{"compound": "β-Si3N4(0001) with 6.0 NH2 and 6.0 NH per nm²", "system": "etch step (*N)2(*NH)SiBr + HF(g) → (*N)2(*NH)SiF + HBr(g) (HF replacing Br), 1.50 nm² cell", "method": "HSE06-D3(BJ)//r2SCAN+rVV10 with a CCSD(T) cluster correction", "remark": "r2SCAN+rVV10 missed its lab check on barriers", "activation barrier (from the adsorbed state) [eV]": 1.89}
{"compound": "pristine amorphous Al2O3", "system": "etch step CF3I(g) → CF3 (on 1 O) + I (on 1 Al), with the surface's O-Al and O-Al formed, and O-Al parted (CF3I breaking its C-I bond), simulation cell of 1.11 nm²", "method": "HSE06-D3(BJ)//r2SCAN+rVV10", "remark": "not checked against measurements; one patch of a glass that a learned potential made", "activation barrier (from the adsorbed state) [eV]": 1.52, "transition-state energy (relative to the separated reactants) [eV]": 0.93, "reverse barrier [eV]": 2.87}
{"compound": "otherwise H-covered Si(001)-2×1 with unrebonded SB steps", "system": "reaction BH2* + H* → BH* + H2(g) (elimination from an adsorbed fragment; the group's H leaves with the other site's H) at two neighbouring atoms of a step's edge (Si-BH2 and Si-H), 4.73 nm² cell", "method": "r2SCAN+rVV10", "remark": "not checked against measurements; a spin crossing wasn't calculated", "activation barrier [eV]": 2.59}
{"compound": "Si0.5Ge0.5(100), with OH on each dimer's Si and H on its Ge, on alternate sides of the row", "system": "etch step (*GeH)(*Si)2Si(OH) + HBr(g) → (*GeH)(*Si)2SiBr + H2O(g) (HBr replacing OH), at the Si that starts bonded to O at 1.66, Si at 2.35, Si at 2.36 and Ge at 2.47 Å, whose 1.66 Å bond breaks, 1.22 nm² cell", "method": "HSE06-D3(BJ)//r2SCAN+rVV10 with a CCSD(T) cluster correction", "remark": "r2SCAN+rVV10 missed its lab check on barriers; one random arrangement of the alloy", "activation barrier (from the adsorbed state) [eV]": 0.75, "transition-state energy (relative to the separated reactants) [eV]": 0.36, "reverse barrier (from the adsorbed products) [eV]": 1.06}
{"compound": "bare m-HfO2(001) surface", "system": "etch step (*Cl)3(*O)(*OH)HfCl → the surface without it + HfCl4(g) (HfCl4 leaving; once the site has reacted with 4 HCl), surface area of 1.06 nm² per cell", "method": "RPBE//r2SCAN+rVV10", "remark": "not checked against measurements; a lower path may exist; it's only for a move to another site; the saddle may be that of another motion; the surface is metastable, as it has a lower form", "activation barrier (from an intermediate) [eV]": 0.52}
{"compound": "OH-covered a-SiO2 with 4.1 OH sites per nm²", "system": "reaction O-H* + O-Ti(C5Me5)(OMe)2* → (O)2Ti(C5Me5)(OMe)* + MeOH (later ligand exchange; following O-H* + Ti(C5Me5)(OMe)3 → O-Ti(C5Me5)(OMe)2* + MeOH; the grafted Ti is bonded to one O of the surface), in-plane supercell area of 1.45 nm²", "method": "RPBE//r2SCAN+rVV10", "remark": "r2SCAN+rVV10 missed its lab check on barriers; may be largely strain; one patch of a glass that a learned potential made", "activation barrier [eV]": 1.29, "reverse barrier (from the adsorbed products) [eV]": 0.12}
{"compound": "bare Cu2O(111)", "system": "reaction TiCl4 → TiCl3* + Cl* (dissociative adsorption), in-plane supercell area of 1.24 nm²", "method": "r2SCAN+rVV10", "remark": "this method missed its lab check on barriers; other bonds change too", "activation barrier (from the adsorbed state) [eV]": 0.33, "transition-state energy (relative to the separated reactants) [eV]": -2.77, "reverse barrier [eV]": 0.07}
{"compound": "otherwise uncovered (10-10) surface of InN", "system": "reaction H* + H* → H2(g) (recombinative desorption) at two top atoms that face each other across a trough (In-H and N-H), A = 1.61 nm² per surface cell", "method": "r2SCAN+rVV10", "remark": "this method missed its lab check on barriers", "activation barrier [eV]": 1.53, "reverse barrier (from the adsorbed products) [eV]": 0.05, "overall barrier (largest rise from any state to a later one, desorption included) [eV]": 1.63}